Simulation summary

perovskite-type BaTiO$_3$ in which strontium replaces 2 of the barium atoms and zirconium replaces 2 of the titanium atoms in 8 formula units, 1 SQS cell, stress = 0 by HSE06 on r2SCAN+rVV10 geometries (remark: not checked against measurements) => ΔE$_f$ w.r.t. 0.75 BaTiO$_3$ + 0.25 SrZrO$_3$ (both perovskite) -6.6 meV per formula unit